First-principles data

With DFT (r2SCAN), we obtain for the (101) surface of ErFe4Al8 in I4/mmm (ending in Al over Fe2Al2) a work function of 4.27 eV.
With DFT (r2SCAN), we obtain for the (010) ScVPt₂Sn₂ surface in Pmn2₁ (terminated by VPtSn over Pt) a work function of 4.50 eV.
With DFT (r2SCAN), we obtain for the (110) HfNi₄P₂ surface in P4₂/mnm (terminated by half a layer of Ni over Hf₂P₂) a work function of 4.39 eV.
With DFT (r2SCAN), we obtain for the (10-11) EuCuP surface in P6₃/mmc (terminated by half a layer of Eu over Cu) a work function of 2.38 eV.
With DFT (r2SCAN), we obtain for the (001) surface of La2NiRhGe4 in Amm2 (ending in Ge over La) a work function of 4.46 eV.
With DFT (r2SCAN), we obtain for the (001) Y₅Co₅Ga surface in Cmcm (terminated by YCo over Y) a work function of 3.32 eV.
Calculations on the (001) ZrMoN₂ surface in Pnma (terminated by Mo over 2 N) with DFT (r2SCAN) yield a work function of 3.82 eV.
Calculations on the (010) Sc₃Ir₄Al surface in Pmmm (terminated by Sc₂Ir₂ over ScIr₂Al) with DFT (r2SCAN) yield a work function of 4.23 eV.
With DFT (r2SCAN), we obtain for the (102) Zr₅Pd₉P₇ surface in Amm2 (terminated by Pd₂P₄ over 2 Zr) a work function of 4.44 eV.
With DFT (r2SCAN), we obtain for the (111) cubic Laves phase NbCr₂ surface (terminated by Nb over Cr) a work function of 4.10 eV.
Calculations on the (100) surface of TiW7 in Im-3m (ending in 4 W over TiW3) with DFT (r2SCAN) yield a work function of 4.18 eV.
With DFT (r2SCAN), we obtain for the (001) Y₂Ni₂Au surface in Cmmm (terminated by Ni₂Au over 2 Y) a work function of 4.58 eV.
Calculations on the (112) Ag₂CuAsO₄ surface in P1 (terminated by half a layer of O over O, O and O) with DFT (r2SCAN) yield a work function of 5.74 eV.
Calculations on the (101) surface of AgIn3As2Se2 in P-4m2 (ending in In over As and Ag) with r2SCAN+rVV10 yield a work function of 4.28 eV.
With r2SCAN+rVV10, we obtain for the (0001) Ti₃VTe₈ surface in R-3m (terminated by 4 Te over Ti₃V) a work function of 5.13 eV.
With DFT (r2SCAN), we obtain for the (0001) Ce₅AgSn₃ surface in P6₃/mcm (terminated by half a layer of Ce₂Ag over Ce₃Sn₃) a work function of 2.83 eV.